Simulation summary

DFT (r2SCAN) gives La3Nb2Ge2 in I4/mmm (remark: the magnetic order is undecided) a largest local moment of 0.57 Bohr magnetons, a magnetic polarization J of 0.00 T, a Fermi-level spin polarization magnitude of 0.00 % and an E(lowest non-FM order) − E(FM) of 0.0 meV per magnetic atom.
DFT (r2SCAN) predicts that tetragonal ThBC in P4122, #91 has a crystallographic density Dx of 9.29 g/cc, an E_hull (compound itself excluded from the hull) of -25 meV per atom, a cohesive energy of 7.15 eV atom⁻¹ and a Fermi-level density of states of 0.32 per eV per atom. In experiments on it, the density is 9.47 g/cm³ (from unit cell).
DFT (r2SCAN) gives monoclinic ZrTa5C2 in P21/m, #11 a theoretical band gap Eg of 0.00 eV.
DFT (r2SCAN) gives monoclinic ScGaO in P2/c, #13 (spin-restricted) a theoretical band gap Eg of 0.00 eV.
DFT (r2SCAN) predicts that Ag2HfIrO5 in P21 (remark: the magnetic order is undecided) has a largest local moment of 0.50 Bohr magnetons, a magnetic polarization J of 0.05 T, a Fermi-level spin polarization magnitude of 18 % and an E(lowest non-FM order) − E(FM) of 0.0 meV per magnetic atom.
DFT (r2SCAN) gives triclinic BaAg2MnO6 in P-1, #2 a V/N of 14.7 Å3/atom.
r²SCAN+rVV10 gives triclinic Ti2Se5 in P1, #1 a V/N of 23.7 Å3/atom.
r²SCAN+U gives monoclinic Li2Mn4FeAlO8 in Cc, #9 a magnetization M of 0.00 μB per atom.
DFT (r2SCAN) predicts that orthorhombic Ba2Ti3Sb4 in Ibam, #72 has a largest local moment of 1.13 Bohr magnetons, a magnetic polarization J of 0.16 T, a Fermi-level spin polarization magnitude of 98 % and an E(lowest non-FM order) − E(FM) of 5 meV per magnetic atom.
DFT (r2SCAN) gives rhombohedral MnCoGa2 in R-3m, #166 an E_form of -0.04 eV atom⁻¹.
DFT (r2SCAN) gives orthorhombic GaSbO4 in P21212, #18 (spin-restricted) a crystallographic density Dx of 6.67 g/cc and a cohesive energy of 4.57 eV atom⁻¹. In experiments on GaSbO4 (tetragonal, P42/mnm), the density is 6.57 g/cm³ (powder, from lattice parameters, X-ray density).
hybrid DFT (HSE06) predicts that monoclinic Na21CaZr12O35(NO2) in Cm, #8 has an E_form of -2.61 eV atom⁻¹.
DFT (r2SCAN) gives monoclinic YGeO3 in P21/c, #14 a crystallographic density Dx of 4.81 g/cc, an E_hull (compound itself excluded from the hull) of 45 meV per atom and a cohesive energy of 6.10 eV atom⁻¹.
DFT (r2SCAN) predicts that the (211) surface of orthorhombic Ta6NbBi in Pmm2, #25 has an E_surf of 2.34 J m⁻².
DFT (r2SCAN) predicts that orthorhombic BaCr2Te4 in Pmmn, #59 has a crystallographic density Dx of 5.44 g/cc, an E_hull (compound itself excluded from the hull) of 29 meV per atom and a cohesive energy of 3.49 eV atom⁻¹.
hybrid DFT (HSE06) predicts that orthorhombic Fe3V2O8 in Cmc21, #36 has a V/N of 10.6 Å3/atom.